| Crystal | Space group | Case | Theory | Result |
|---|---|---|---|---|
| iron nickel silicide Fe11Ni9Si12 | No. 38 | - | GGA-PBEsol | elastic shear modulus 86 GPa; tensile modulus 227 GPa |
| TeSe2 | P-3m1 | no spin | r2SCAN+rVV10 | formation energy 0.00 eV/atom |